formula & method & remark & result \\
\hline
I-42d CuInSe2(110) on F-43m CuI(110) & r2SCAN+rVV10 & - & interface separation energy 0.734 J m⁻²; shortest interfacial contact distance 2.34 Å; interface dipole potential step ΔV 0.193 eV \\
P-3m1 MgO2H2(0001) on P-3m1 BaMg2Bi2(0001) & r2SCAN+rVV10 & - & interface separation energy 0.528 J m⁻²; shortest interfacial contact distance 2.13 Å; interface dipole potential step ΔV -2.98 eV \\
cubic C (110) with an orthorhombic YGe (010) overlayer, fit 2 & r2SCAN+rVV10 with HSE06 band edges & this method failed a lab check: a barrier's change between two metals on one substrate & n-type Schottky barrier 4.39 eV; p-type Schottky barrier 0.917 eV \\
P6/mmm AlB2(10-11) on I4/mmm SnF4(001) & r2SCAN+rVV10 with HSE06 band edges & this method failed a lab check: a barrier's change between two metals on one substrate & n-type Schottky barrier -0.0911 eV; p-type Schottky barrier 5.63 eV \\